The (001) surface plane of Pd$_5$MgSi (P4/mmm, no. 123) was studied in RPA, on RPBE's structures, where its H adsorption energy (RPA) equals -0.38 eV, its CO adsorption energy (RPA) equals -1.08 eV and its adsorption energy difference (H minus CO) in the random phase approximation equals 0.70 eV.
Within RPA, on RPBE's structures, the (110) surface plane of AlW$_2$ (I4/mmm, no. 139) (sites: 1) is found to have a H adsorption energy (RPA) of -0.79 eV.
Within RPA, on RPBE's structures, the (0001) surface of Re3Pd (P63/mmc) is found to have a H adsorption energy (RPA) of -0.89 eV, a CO adsorption energy (RPA) of -1.40 eV and an adsorption energy difference (H minus CO) in the random phase approximation of 0.51 eV.
The (001) surface of Pt6B (C2/c) was studied in RPA, on RPBE's structures, where its H adsorption energy (RPA) equals -0.46 eV, its CO adsorption energy (RPA) equals -1.35 eV and its adsorption energy difference (H minus CO) in the random phase approximation equals 0.89 eV.
The (10$\bar{1}$1) surface plane of Ru$_2$BaO$_6$ (P$\bar{3}$1m, no. 162) (sites: 1) was studied in RPA, on RPBE's structures, where its H adsorption energy (RPA) equals -1.02 eV.
The (001) surface plane of MoTiB$_2$ (Amm2, no. 38) (sites: 1) was studied in RPA, on RPBE's structures, where its H adsorption energy (RPA) equals -0.59 eV, its CO adsorption energy (RPA) equals -3.36 eV and its adsorption energy difference (H minus CO) in the random phase approximation equals 2.77 eV.
The (001) surface plane of WSi (P4/nmm, no. 129) (sites: 1) was studied in RPA, on RPBE's structures, where its H adsorption energy (RPA) equals -0.47 eV, its OH adsorption energy (RPA) equals -1.18 eV and its adsorption energy difference (H minus OH) in the random phase approximation equals 0.72 eV.
Within RPA, on RPBE's structures, the (001) surface plane of AlMgSi (Pnma, no. 62) (sites: 1) is found to have a H adsorption energy (RPA) of -0.28 eV, a CO adsorption energy (RPA) of -0.25 eV and an adsorption energy difference (H minus CO) in the random phase approximation of -0.03 eV.
The (112) surface plane of Al$_2$AsP (P$\bar{4}$m2, no. 115) (sites: 1) was studied in RPA, on RPBE's structures, where its H adsorption energy (RPA) equals 0.69 eV.
Within RPA, on RPBE's structures, the (010) surface plane of RhNi$_3$Si$_2$ (Pmc2$_1$, no. 26) is found to have a H adsorption energy (RPA) of -0.45 eV, a CO adsorption energy (RPA) of -1.36 eV and an adsorption energy difference (H minus CO) in the random phase approximation of 0.91 eV.
Within RPA, on RPBE's structures, the (112) surface plane of AlCuNi$_6$ (P4/mmm, no. 123) (sites: 1) is found to have a H adsorption energy (RPA) of -0.59 eV.
The (001) surface of Pd5DyGe (P4/mmm, tetragonal) was studied in RPA, on RPBE's structures, where its H adsorption energy (RPA) equals -0.41 eV, its CO adsorption energy (RPA) equals -0.87 eV and its adsorption energy difference (H minus CO) in the random phase approximation equals 0.46 eV.
The (100) surface plane of inverse perovskite AlTi$_3$N (sites: 1) was studied in RPA, on RPBE's structures, where its H adsorption energy (RPA) equals -0.63 eV.
The (11$\bar{2}$0) surface plane of InZnAsSe (R3m, no. 160) (sites: 1) was studied in the study of adsorption in the RPA (on RPBE's orbitals and r2SCAN+rVV10's structures), where its H adsorption energy (RPA) equals 0.72 eV.
The (100) surface of La3MgN (Pm-3m) (sites: 1) was studied in RPA, on RPBE's structures, where its H adsorption energy (RPA) equals -0.70 eV.
Within RPA, on RPBE's structures, the (010) surface plane of CrB-type niobium monoboride (sites: 1) is found to have a H adsorption energy (RPA) of -0.86 eV, a N adsorption energy (RPA) of -2.60 eV and a RPA adsorption energy difference ΔE_H* − ΔE_N* of 1.74 eV.
Within RPA, on RPBE's structures, the (11$\bar{2}$1) surface plane of Au$_2$Pd$_3$Ca (P6/mmm, no. 191) is found to have a H adsorption energy (RPA) of -0.54 eV.
The (11-21) surface of GdRh3B2 (P6/mmm) was studied in RPA, on RPBE's structures, where its H adsorption energy (RPA) equals -0.75 eV.
The (010) surface plane of La$_2$SiAs (Cmcm, no. 63) (sites: 1) was studied in RPA, on RPBE's structures, where its H adsorption energy (RPA) equals -0.44 eV.
The (001) surface plane of MoWTa (Fmm2, no. 42) (sites: 1) was studied in RPA, on RPBE's structures, where its H adsorption energy (RPA) equals -0.92 eV, its N adsorption energy (RPA) equals -1.97 eV and its RPA adsorption energy difference ΔE_H* − ΔE_N* equals 1.05 eV.
Within RPA, on RPBE's structures, the (103) surface plane of HgY$_3$Te$_2$ (Immm, no. 71) (sites: 1) is found to have a H adsorption energy (RPA) of -0.24 eV.
Within the study of adsorption in the RPA (on RPBE's orbitals and r2SCAN's structures), the (010) surface of InAl2Sb3 (Cc) (sites: 1) is found to have a H adsorption energy (RPA) of 0.54 eV.
The (0001) surface plane of AlPdBa$_2$ (R3m, no. 160) was studied in RPA, on RPBE's structures, where its H adsorption energy (RPA) equals -0.45 eV.
The (001) surface plane of MoZrN (P4/nmm, no. 129) (sites: 1) was studied in RPA, on RPBE's structures, where its H adsorption energy (RPA) equals 0.61 eV.
The (112) surface of NdGaSi (I41md) (sites: 1) was studied in RPA, on RPBE's structures, where its H adsorption energy (RPA) equals -0.19 eV.
The (10$\bar{1}$1) surface plane of Chevrel-phase Mo$_3$S$_4$ (sites: 1) was studied in RPA, on RPBE's structures, where its H adsorption energy (RPA) equals 0.13 eV, its CO adsorption energy (RPA) equals -1.05 eV and its adsorption energy difference (H minus CO) in the random phase approximation equals 1.19 eV.
Within RPA, on RPBE's structures, the (0001) surface of Pt2B (P63/mmc) is found to have a H adsorption energy (RPA) of -0.52 eV.
Within RPA, on RPBE's structures, the (001) surface plane of Ti$_4$GeN$_2$ (Cmcm, no. 63) (sites: 1) is found to have a H adsorption energy (RPA) of -1.28 eV.
Within RPA, on RPBE's structures, the (0001) surface plane of tricopper silicide (Cu$_3$Si) (P6$_3$/mmc, no. 194) (sites: 1) is found to have a H adsorption energy (RPA) of -0.16 eV.
The (110) surface plane of B2 RuTi (Pm$\bar{3}$m, no. 221) (sites: 1) was studied in RPA, on RPBE's structures, where its H adsorption energy (RPA) equals -0.93 eV, its OH adsorption energy (RPA) equals -1.95 eV and its adsorption energy difference (H minus OH) in the random phase approximation equals 1.02 eV.
Within RPA, on RPBE's structures, the (10$\bar{1}$0) surface plane of NiAs-type SnPt (sites: 1) is found to have a H adsorption energy (RPA) of -0.10 eV.
Within RPA, on RPBE's structures, the (0001) surface plane of niobium gallium carbide MAX phase (sites: 1) is found to have a H adsorption energy (RPA) of -1.17 eV.